| crystal | symmetry | case | method | remark | result |
|---|---|---|---|---|---|
| wurtzite GaN | P6₃mc, hexagonal | Rhᵢ, charge +2, spin 1/2, about Cs symmetry, nucleus: N with 4 Ga at 1.94 to 2.06 Å and 1 Rh at 2.28 Å, 2.28 Å from the atom with the most spin | DD-PBE0 on HSE06 geometries | - | isotropic part of the nitrogen-14 hyperfine tensor 39.3 MHz; ¹⁴N dipolar HFCC A_dip (A∥ = A_iso + 2A_dip) 5.13 MHz; ¹⁴N nuclear quadrupole coupling constant 0.78 MHz; Voronoi spin population of the atom 0.106 electrons |
| rock-salt MgO | - | N_O-Ti_Mg associate, charge +2, spin 1/2, about C2v symmetry, nucleus: N with 1 Ti at 2.00 Å and 5 Mg at 2.18 to 2.25 Å, part of the defect and with the most spin | DD-PBE0 on HSE06 geometries | - | isotropic part of the nitrogen-14 hyperfine tensor 13.8 MHz; ¹⁴N dipolar HFCC A_dip (A∥ = A_iso + 2A_dip) 35.1 MHz; ¹⁴N nuclear quadrupole coupling constant 6.37 MHz; Voronoi spin population of the atom 0.784 electrons |
| beta-Si3N4 | P63/m | Nb on Si's site, charge -1, spin 1, about Cs symmetry, nucleus: N with 2 Si at 1.66 to 1.67 Å and 1 Nb at 2.02 Å, 2.02 Å from the atom with the most spin, mean of 2 alike | PBEsol on HSE06 geometries | - | isotropic part of the nitrogen-14 hyperfine tensor -1.80 MHz; ¹⁴N dipolar HFCC A_dip (A∥ = A_iso + 2A_dip) 1.29 MHz; ¹⁴N nuclear quadrupole coupling constant 1.10 MHz; Voronoi spin population of the atom 0.098 electrons |
| wurtzite AlN | P6₃mc, hexagonal | Ni_Al, charge +1, spin 1, about C3v symmetry, nucleus: N with 1 Ni at 1.93 Å and 3 Al at 1.94 Å, 1.93 Å from the atom with the most spin | HSE06 | may be spin-contaminated | isotropic part of the nitrogen-14 hyperfine tensor 3.06 MHz; ¹⁴N dipolar HFCC A_dip (A∥ = A_iso + 2A_dip) -7.13 MHz; ¹⁴N nuclear quadrupole coupling constant 5.36 MHz; η_Q 0.00; Voronoi spin population of the atom -0.247 electrons; s-orbital spin population in the atom's PAW sphere -0.002 electrons |
| ZB InP | - | N_P-O_P associate, charge 0, spin 1/2, about Cs symmetry, nucleus: N with 4 In at 2.23 to 2.25 Å, part of the defect, 2.25 Å from the atom with the most spin | HSE06 | - | isotropic part of the nitrogen-14 hyperfine tensor 47.4 MHz; ¹⁴N dipolar HFCC A_dip (A∥ = A_iso + 2A_dip) 3.57 MHz; ¹⁴N nuclear quadrupole coupling constant -0.31 MHz; η_Q 0.50; Voronoi spin population of the atom 0.095 electrons; s-orbital spin population in the atom's PAW sphere 0.016 electrons |
| h-BN | - | C_N-Mg_B associate, at the measured lattice, charge +1, spin 1/2, about Cs symmetry, nucleus: N with 3 B at 1.44 to 1.45 Å, 2.45 Å from the atom with the most spin, mean of 2 alike, the higher in isotropic coupling's size of 2 such | HSE06 | - | isotropic part of the nitrogen-14 hyperfine tensor 6.08 MHz; ¹⁴N dipolar HFCC A_dip (A∥ = A_iso + 2A_dip) 1.94 MHz; ¹⁴N nuclear quadrupole coupling constant 0.22 MHz; η_Q 0.74; Voronoi spin population of the atom 0.031 electrons; s-orbital spin population in the atom's PAW sphere 0.003 electrons |
| tetragonal GeO₂ | - | N_O-Vac_O associate, charge 0, spin 1/2, about C2v symmetry, nucleus: N with 3 Ge at 1.80 to 1.88 Å, part of the defect, 4.37 Å from the atom with the most spin | DD-PBE0 on HSE06 geometries | this charge is never the stable one | isotropic part of the nitrogen-14 hyperfine tensor 46.1 MHz; ¹⁴N dipolar HFCC A_dip (A∥ = A_iso + 2A_dip) 3.52 MHz; ¹⁴N nuclear quadrupole coupling constant -5.39 MHz; Voronoi spin population of the atom 0.075 electrons |
| Si2N2O | Cmc21 | Al on Si's site next to P on Si's site, charge +1, spin 1/2, about C1 symmetry, nucleus: N with 2 Si at 1.76 to 1.77 Å and 1 Al at 1.92 Å, with the most spin | r²SCAN on HSE06 geometries | in a test radical the isotropic part was over 25% off the all-electron value | isotropic part of the nitrogen-14 hyperfine tensor 38.7 MHz; ¹⁴N dipolar HFCC A_dip (A∥ = A_iso + 2A_dip) 31.2 MHz |